r2SCAN meta-GGA run on V₄Pt₃Co intermetallic in P4/mmm, in the V₄Ru₃Co lattice finished: density of states within about 0.2 eV of the Fermi level = 1.113 states/eV per atom, spin polarisation near the Fermi level = 28.06 %, largest spin moment on one atom = 1.873 μB
DFT-LDA run on Cr₅Cu intermetallic in P4/mmm finished: density of states within about 0.2 eV of the Fermi level = 1.008 states/eV per atom
DFT-LDA run on hafnium iron nitride (Hf₂FeN) in P6₃/mmc finished: density of states within about 0.2 eV of the Fermi level = 0.491 states/eV per atom, spin polarisation near the Fermi level = -4.27 %, largest spin moment on one atom = 0.636 μB, magnetocrystalline anisotropy (positive for an easy axis) = 0.033 meV/atom, magnetocrystalline anisotropy per volume (positive for an easy axis) = 0.394 MJ/m³, orbital moment of the most magnetic element = 0.005 μB
WC run on VCu intermetallic in P4/mmm, in the VRh lattice finished: density of states within about 0.2 eV of the Fermi level = 1.379 states/eV per atom, mean Fermi velocity = 2.911 10⁵ m/s
GGA-PBEsol run on Pt3Pd2Cu in P-3m1, at 6 GPa finished: density of states within about 0.2 eV of the Fermi level = 1.472 states/eV per atom
rSCAN run on CuSn₂ intermetallic in Fm3̄m, in the IrSn₂ lattice (remark: doubtful) finished: density of states within about 0.2 eV of the Fermi level = 0.435 states/eV per atom, mean Fermi velocity = 11.71 10⁵ m/s
r2SCAN meta-GGA run on Ni in R3̄m finished: density of states within about 0.2 eV of the Fermi level = 1.067 states/eV per atom, mean Fermi velocity = 3.069 10⁵ m/s, spin polarisation near the Fermi level = -72.97 %, shear modulus (Hill average) = 104.1 GPa, Young's modulus (Hill average) = 268.8 GPa, elastic constant C11 = 380.4 GPa; vs measured: Ni (Fm-3m): shear modulus = 80 GPa, Young's modulus = 200 GPa (annealed)
optB88-vdW run on Hg₅S₃SeTe in R3m (remark: doubtful) finished: density of states within about 0.2 eV of the Fermi level = 0.320 states/eV per atom
DFT-LDA run on titanium niobium telluride (TiNbTe) in P4/nmm, in the TiNbSe lattice finished: density of states within about 0.2 eV of the Fermi level = 0.765 states/eV per atom
HSE06 hybrid DFT run on Sr4Sn3Si in Pmm2 finished: density of states within about 0.2 eV of the Fermi level = 0.283 states/eV per atom
r2SCAN+D3(BJ) run on tin telluride (SnTe₂) in P6₃mc, -3% [0001] uniaxial strain (remark: doubtful) finished: density of states within about 0.2 eV of the Fermi level = 0.345 states/eV per atom
HSE06 hybrid DFT run on Pd₇Tl intermetallic in Fm3̄m, in the Pd₇Al lattice finished: density of states within about 0.2 eV of the Fermi level = 0.914 states/eV per atom
r2SCAN+rVV10 run on VSn2S6 in R-3 finished: density of states within about 0.2 eV of the Fermi level = 0.360 states/eV per atom
GGA-PBEsol run on NbNiMo₄ intermetallic in Cmmm finished: density of states within about 0.2 eV of the Fermi level = 1.151 states/eV per atom, shear modulus (Hill average) = 76.95 GPa, Young's modulus (Hill average) = 208.4 GPa, Poisson's ratio (Hill average) = 0.354, longitudinal speed of sound in a polycrystal = 5.869 km/s, transverse speed of sound in a polycrystal = 2.790 km/s
r2SCAN meta-GGA run on rhodium telluride (Rh₃Te₂) in R32 finished: density of states within about 0.2 eV of the Fermi level = 0.608 states/eV per atom
r2SCAN meta-GGA run on Se₅TeTi₂Zr in P3m1, -3% (0001) biaxial strain finished: density of states within about 0.2 eV of the Fermi level = 0.252 states/eV per atom
r2SCAN meta-GGA run on vanadium manganese germanide (V₃Mn₄Ge) in R3̄m (remark: doubtful) finished: density of states within about 0.2 eV of the Fermi level = 0.321 states/eV per atom, spin polarisation near the Fermi level = 27.93 %, largest spin moment on one atom = 3.130 μB
GGA-PBEsol run on NbCo₃ intermetallic in I4/mmm, external pressure of 3 GPa finished: density of states within about 0.2 eV of the Fermi level = 1.124 states/eV per atom, mean Fermi velocity = 2.412 10⁵ m/s, spin polarisation near the Fermi level = -22.27 %, largest spin moment on one atom = 0.834 μB, magnetocrystalline anisotropy (positive for an easy axis) = 0.036 meV/atom, magnetocrystalline anisotropy per volume (positive for an easy axis) = 0.498 MJ/m³
r2SCAN meta-GGA run on thallium tungsten bromide (Tl₂WBr₆) in Fm3̄m, -3% (111) biaxial strain finished: density of states within about 0.2 eV of the Fermi level = 1.059 states/eV per atom, energy relative to the unstrained cell = 7.754 meV/atom, mean in-plane stress, positive in tension = -1.523 GPa
r2SCAN meta-GGA run on Al₃In₂N₂Sb₃ in Cm finished: density of states within about 0.2 eV of the Fermi level = 0.094 states/eV per atom
r2SCAN meta-GGA run on barium strontium iridium sulfide (Ba₂SrIrS₆) in Fm3̄m (remark: doubtful: a missing or small moment may come from starting with too little spin, or none) finished: density of states within about 0.2 eV of the Fermi level = 1.349 states/eV per atom
MS2 run on titanium antimonide (Ti₅Sb) in Cmmm finished: density of states within about 0.2 eV of the Fermi level = 1.130 states/eV per atom
r2SCAN meta-GGA run on hafnium palladium nickel silicide (HfPdNi₂Si₄) in Pm, +1.2% [001] uniaxial strain (remark: doubtful: it relaxed to a cell whose proportions differ from the given one's by over 8%) finished: density of states within about 0.2 eV of the Fermi level = 0.370 states/eV per atom, energy relative to the unstrained cell = 0.513 meV/atom, uniaxial stress, positive in tension = 1.233 GPa
r2SCAN meta-GGA run on Cu₄Al₅ intermetallic in P1̄ finished: density of states within about 0.2 eV of the Fermi level = 0.286 states/eV per atom
GGA-PBEsol run on NiCu intermetallic in P3m1, external pressure of 4 GPa finished: density of states within about 0.2 eV of the Fermi level = 1.130 states/eV per atom, mean Fermi velocity = 2.522 10⁵ m/s, spin polarisation near the Fermi level = -60.13 %, largest spin moment on one atom = 0.411 μB
r2SCAN meta-GGA run on NiCo4Ge2 in R-3m, +0.75% biaxial strain in the (0001) plane finished: density of states within about 0.2 eV of the Fermi level = 0.543 states/eV per atom, spin polarisation near the Fermi level = 6.63 %, largest spin moment on one atom = 1.329 μB
rMGGAC run on NbCo2Pb in Fm-3m, on the lattice of NbCo2Sn finished: density of states within about 0.2 eV of the Fermi level = 0.413 states/eV per atom, mean Fermi velocity = 2.985 10⁵ m/s, spin polarisation near the Fermi level = 96.88 %, largest spin moment on one atom = 1.473 μB
GGA-PBEsol run on manganese silicide (Mn₃Si) in P6₃/mmc, ↑↑↓ spin order finished: density of states within about 0.2 eV of the Fermi level = 1.026 states/eV per atom, spin polarisation near the Fermi level = 5.86 %, largest spin moment on one atom = 1.478 μB; vs measured: Mn3Si (Heusler type, Fm-3m): ordered moment = 0.2 μB (for Mn, Mn II site, approximate)
HSE06 hybrid DFT run on Ge₃S₂Te₄ in P3m1, external pressure of 1 GPa finished: density of states within about 0.2 eV of the Fermi level = 0.476 states/eV per atom
DFT-LDA run on ZrTiTe4 in P2/m, +1% uniaxial strain along [001] finished: density of states within about 0.2 eV of the Fermi level = 0.383 states/eV per atom, energy relative to the unstrained cell = 0.718 meV/atom, uniaxial stress, positive in tension = 0.823 GPa
DFT-LDA run on TiCo₄Pt intermetallic in F4̄3m, -0.5% (111) biaxial strain finished: density of states within about 0.2 eV of the Fermi level = 1.662 states/eV per atom, spin polarisation near the Fermi level = -58.61 %, largest spin moment on one atom = 1.209 μB, magnetocrystalline anisotropy (positive for an easy axis) = 0.030 meV/atom, magnetocrystalline anisotropy per volume (positive for an easy axis) = 0.415 MJ/m³, orbital moment of the most magnetic element = 0.033 μB
r2SCAN meta-GGA run on CaO₆RuSb₂ in R3, -3% [0001] uniaxial strain finished: density of states within about 0.2 eV of the Fermi level = 0.224 states/eV per atom, spin polarisation near the Fermi level = -99.91 %, largest spin moment on one atom = 1.410 μB